First-principles data

Crystal & Symmetry & Case & Theory & Bond length d of the most stretched Si–Si pair at a tensile strain of 12.5% [angstrom] & Bond length d of the most stretched Si–Si pair at a tensile strain of 15% [angstrom] & Bond length d of the most stretched Si–Si pair at a tensile strain of 17.5% [angstrom] & Bond length d of the most stretched Si–Si pair at a tensile strain of 20% [angstrom] & Bond length d of the most stretched Si–Si pair at a tensile strain of 22.5% [angstrom] \\
\hline
NbSi$_{2}$ & #180 & C40 structure, in tension along [2-1-10], other stresses relaxed & r2SCAN & 3.226 & 3.320 & 3.426 & 3.538 & 3.652 \\